When MnCoAs₂ (P3̄m1) is calculated with DFT-r2SCAN, the atomic volume is 15 Å3/atom. When Ag₄TeO₅ (C2/c) is calculated with DFT-r2SCAN, the modulus of rigidity is 13 GPa and the E is 36 GPa.